DFT results

YScCTe (11-20) (P63mc, No. 186), 5.5 Å thick film
functional: r²SCAN
surface formation energy: 1.14 J/m^2

A15 V3Sn, Rh at the Sn position (Rh_Sn), x_Rh = 12.5%
functional: SCAN+rVV10
near-Fermi-level density of states (DOS, window half-width ≈ 0.4 eV): 1.153 states/eV per atom

Li3CuCl4 (R3m, No. 160), neutral vacancy on the Li sublattice (V_Li) (site 3 of 3), 32 atoms per supercell
functional: r2SCAN+rVV10
net magnetic moment of the simulation cell (spin only): 1 Bohr magnetons
largest local magnetic moment (spin contribution): 0.209 Bohr magnetons

MnCo2Ge (Fm-3m), W substituting for Mn, 1 in 8
functional: PBEsol
unit-cell parameter a: 5.687 angstrom
mean dopant-site bond length (CN = 8): 2.457 angstrom
atomic volume change ΔΩ/Ω0: 1.832 %

Ir6Zn3AlGa2 (Cmmm, No. 65)
functional: optB88-vdW
remark: doubtful: it includes the strain energy of another functional's geometry
mixing energy relative to Ir2ZnAl and Ir2ZnGa in the P4/mmm structure: 1.949 meV per atom

Mg2LaAg (F-43m, No. 216), Au at the Mg position (Au_Mg) (next to 4 Ag and 4 Mg), 1-in-16 replacement
functional: r2SCAN-L
remark: doubtful: it includes the strain energy of another functional's geometry
energy of substitution: -0.27 eV

CaIrGa4 (Pmma, No. 51), Ge at the Ga position (Ge_Ga) (next to 2 Ca, 8 Ga and 2 Ir), 1-in-16 replacement
functional: HSE06
energy of substitution: 0.25 eV

Hf2Se3Te (P3m1), Sb substituting for Te (site 1 of 2), 1 in 8
functional: MACE-MPA-0 (machine-learned potential)
remark: doubtful: it includes the strain energy of another functional's geometry
energy of substitution: 1.48 eV